DFT results

When dolomite-type BaB2TiO6 (R-3) is calculated with DFT (PBEsol), the static ε_r is 18.1. Experiment gives BaB2TiO6 (R-3) a static permittivity of 11.5 (ceramic, microwave frequency).

When zinc-blende GaP (F-43m) is calculated with DFT (PBEsol), the static ε_r is 12.7. When GaP (F-43m) is measured, the static permittivity is 11 (cubic).

We ran DFT (PBEsol) on K₂ClBr (No. 166) (-3% (0001) biaxial strain) and found that its static ε_r is 5.0.

When rock-salt CaSe (Fm-3m) is calculated with r2SCAN+D3(BJ)-ATM, the static ε_r is 10.7. Experiment gives it a static permittivity of 7.8.